crystal, symmetry, case, theory, result
Ti3GeO8, Pmmm, -, MS1, volume 10 Å³ per atom
cesium hexachlorozirconate (Cs2ZrCl6), P-3m1, +1.5% [1-100] uniaxial strain, PET-OMAD-S (machine-learned potential), "energy relative to the unstrained cell 0.494 meV/atom; uniaxial stress, positive in tension 0.346 GPa"